DFT results

When Fe3CoPt2 (P4/mmm) is calculated with GGA-PBEsol, the polycrystalline transverse sound velocity is 2.655 km s⁻¹ and the Debye temperature from elastic constants is 379.8 K.
When ordered Ba0.5Sr0.5IrGe3 (Amm2) is calculated with PET-OMAD-S (machine-learned potential), the polycrystalline transverse sound velocity is 1.981 km s⁻¹ and the Debye temperature from elastic constants is 242.3 K.
We ran GGA-PBEsol on FrAuSe (Cmcm) and found that its polycrystalline transverse sound velocity is 0.802 km s⁻¹ and its Debye temperature from elastic constants is 78.54 K.
Measurements on Fe (Im-3m) find a transverse speed of sound of 3240 m/s (298 K, Armco iron). Measurements on Fe (phase not stated) find a Debye temperature of 453 K (32 to 95 K, calorimetric, fit over the temperature range). We ran GGA-PBEsol on hcp iron (P63/mmc) (remark: doubtful: two programs disagree under PBEsol) and found that its polycrystalline transverse sound velocity is 4.705 km s⁻¹ and its Debye temperature from elastic constants is 725.8 K.